Compound  Symmetry  System  Theory  Result
B11BeZr6  #189  spin-orbit: if heavy  phonons alone in r2SCAN, at 300 K  resistivity due to electron-phonon scattering at 300 K 7.04 μΩ·cm; electron MFP at 300 K (r²SCAN, incl. SOC correction if any) 33.3 nm
BaKO6WY  #216  temperature: 900, carriers: electrons, doping: 19  r2SCAN meta-GGA  longitudinal elastic constant c_l (input to AMSET) 258 GPa
cubic SrVO3  Pm-3m  -  r2SCAN meta-GGA  current spin polarization P (majority minus minority) 100 %; smallest unscreened plasma frequency for any polarisation direction 3.27 eV; ħω_p (largest principal component) 3.27 eV; product of bulk resistivity and electron mean free path 19.0 10⁻¹⁶ Ω m²; (ρλ)_min (best transport axis) 19.0 10⁻¹⁶ Ω m²; resistivity scaling figure of merit ρ_0 × λ (worst axis) 19.0 10⁻¹⁶ Ω m²
CuLuO3  #57  -  r2SCAN+U+rVV10 with independent particles and r2SCAN+U+rVV10's gap, at long wavelengths  independent-particle birefringence Δn in the long-wavelength limit 0.580; index of refraction n(λ → ∞) at the independent-particle level 2.83
AsIn3Se3  #8  -  derived from AMSET without the carriers' screening of phonons (r2SCAN's bands fitted to HSE06's, with spin-orbit coupling), and from the phonons' Boltzmann equation (r2SCAN+rVV10)  figure of merit zT at 600 K and optimal hole doping, with κ_l scaled from its 300 K value 0.36
pyrite-type iridium oxide (210) surface  -  -  r2SCAN meta-GGA  vacuum work function 5.7 eV
Sr3(AsO4)2  R-3m  (0001) surface  r2SCAN meta-GGA  surface energy σ 0.7 J/m2
BiGe3O8  Immm  -  r2SCAN meta-GGA  volume per atom 11 Å³ per atom